Computed values

Mg4IrCu (space group I422, #97) (at p = 7.5 GPa) was studied in r2SCAN meta-GGA, where its lowest optical phonon at the zone centre (negative if imaginary) equals 117.4 cm⁻¹.
Within BEEF-vdW, MgTiZn2 (space group Fm-3m, #225) is found to have a lowest optical phonon at the zone centre (negative if imaginary) of 154.8 cm⁻¹.
Within DFT (PBEsol), HfPtGe (space group P6_3mc, #186) is found to have a lowest optical phonon at the zone centre (negative if imaginary) of 73.17 cm⁻¹.
Within HSE06 hybrid DFT, dimagnesium silicide (Mg2Si) (space group Fm-3m, #225) ((110) biaxial strain, ε_∥ = +3%, ε_⊥ = 0) is found to have a lowest optical phonon at the zone centre (negative if imaginary) of 235.2 cm⁻¹.
BaB2ZrO6 (space group R-3, #148) was studied in DFT (PBEsol), where its lowest optical phonon at the zone centre (negative if imaginary) equals 72.16 cm⁻¹.
Within DFT (PBEsol), RbKS (space group F-43m, #216) is found to have a lowest optical phonon at the zone centre (negative if imaginary) of 104.0 cm⁻¹, a mean electronic relative permittivity of 3.220, a mean lattice thermal conductivity at 300 K of 1.947 W/(m K), a mean lattice thermal conductivity at 300 K with a single isotope of each element of 1.952 W/(m K), a long-wavelength refractive index (mean over directions) of 1.794 and a birefringence (extraordinary less ordinary index) of 0.000.
SrPd2SiSb (space group I4mm) was studied in rev-vdW-DF2, where its lowest optical phonon at the zone centre (negative if imaginary) equals 33.05 cm⁻¹.
NiAl4Ga (space group P4/mmm, #123) (lattice parameters set to NiAl4Si values) was studied in PET-OMat-S (machine-learned potential), where its lowest optical phonon at the zone centre (negative if imaginary) equals 136.7 cm⁻¹.
Within r2SCAN+D3(BJ), Ca2TlIO6 (space group R3, #146) is found to have a lowest optical phonon at the zone centre (negative if imaginary) of 67.33 cm⁻¹, a mean electronic relative permittivity of 3.832 and a long-wavelength refractive index (mean over directions) of 1.958.
ordered Mg0.25Cd0.75Se0.25Te0.75 (space group R3m, #160) was studied in DFT (PBEsol), where its lowest optical phonon at the zone centre (negative if imaginary) equals 23.77 cm⁻¹.
Within rVV10, HfZr2S6 (space group P-31m, #162) is found to have a lowest optical phonon at the zone centre (negative if imaginary) of 55.97 cm⁻¹.
Within r2SCAN meta-GGA, Cd3SSe2 (space group I-4m2, #119) is found to have a lowest optical phonon at the zone centre (negative if imaginary) of 40.66 cm⁻¹, a mean lattice thermal conductivity at 300 K of 7.850 W/(m K), a lattice thermal conductivity across the c axis at 300 K of 8.455 W/(m K) and a mean lattice thermal conductivity at 300 K with a single isotope of each element of 8.099 W/(m K).